Computed values

Crystal	Symmetry	Functional	Remark	ΔHf [eV per atom]
Ta-V-Cr-Mo compound TaV2Cr4Mo	#47	optB86b-vdW	doubtful: it includes the strain energy of another functional's geometry	0.0